TM run on L21 Co₂FeAl, lithium substituting for cobalt, Li doping level: 12.5% finished: DOS near E_F (about ±0.4 eV) = 0.376 states/eV per atom, spin polarisation in the vicinity of the Fermi level = 13.84 %, total magnetization of the cell = 18.27 Bohr magnetons, largest atomic spin magnetic moment = 2.715 Bohr magnetons